First-principles data

crystal  case  functional  remark  result
heavily manganese-doped SiGe (F-43m, 1.5×10²¹ dopant atoms/cm³ on 6.25% of the silicon sites)  atomically ordered alloy, neutral dopants on a regular lattice, r2SCAN cell of the dopant-free crystal, SOC off  TASK on r2SCAN geometries  not checked against measurements; its carriers are neither clearly free nor bound  total spin moment per impurity 3.02 Bohr magnetons; Mn magnetic moment 3.94 Bohr magnetons; magnetic moment μ<sub>NN</sub> on the neighbors of Mn -0.57 Bohr magnetons
crystalline InGaZnO<sub>4</sub> (R3m) at a substitutional Re doping level of 1.4×10²¹/cm³ (Ga-site fraction 11.1%)  host crystal with unmixed Ga and Zn layers at its undoped r2SCAN lattice constants, regularly spaced neutral dopants on sites with mirror symmetry only, without spin-orbit effects  LAK on r2SCAN geometries  not checked against measurements; another form is close in energy, and other methods may prefer it  total spin moment per impurity 4 Bohr magnetons; Re magnetic moment 2.98 Bohr magnetons; magnetic moment μ<sub>NN</sub> on the neighbors of Re 0.39 Bohr magnetons
heavily oxygen-doped AlSb (F-43m, 1.1×10²¹ dopant atoms/cm³ on 6.25% of the antimony sites)  supercell with periodic neutral dopants, lattice constants from r2SCAN+rVV10 for the undoped host, 3m site, no spin-orbit  HSE06 on r2SCAN geometries  not checked against measurements  total spin moment per impurity 1 Bohr magnetons; O magnetic moment 0.04 Bohr magnetons; magnetic moment μ<sub>NN</sub> on the neighbors of O 0.15 Bohr magnetons
Cd-substituted 3C-SiC (F-43m) at a doping level of 3.0×10²¹ atoms/cm³ (6.25% of Si lattice positions)  periodic neutral impurities, r2SCAN lattice of the undoped host, spin-orbit coupling neglected  LAK on r2SCAN geometries  not checked against measurements; its carriers are neither clearly free nor bound  total spin moment per impurity 2 Bohr magnetons; Cd magnetic moment 0.21 Bohr magnetons; magnetic moment μ<sub>NN</sub> on the neighbors of Cd 0.72 Bohr magnetons